With MS-B86bl, we obtain for Ni substituting for In in InN (F-43m) (1 in 16) (remark: doubtful) a net μ_spin per cell of 0.002 μ_B and a largest atomic spin magnetic moment of 0.001 μ_B.
With PET-MAD-S 1.6 (machine-learned potential), we obtain for a (11-20)-oriented surface of Zr2S (P-3m1, #164) (thickness t = 14.1 Å) an E_surf of 1.80 J m-2.
Calculations on a (10-10) thin film of Y2Pt4InAl (about 8 Å thick, with silver in place of the outermost platinum) with HSE06 hybrid DFT yield a workfunction of 3.49 eV.
With DFT (PBEsol), we obtain for a neutral missing Se atom (VSe) (site 1 of 2) in ordered ScTe0.25Se0.75 (Pmmm, #47) (pure-element reservoirs, 32-atom supercell) a defect formation energy of 3.80 eV.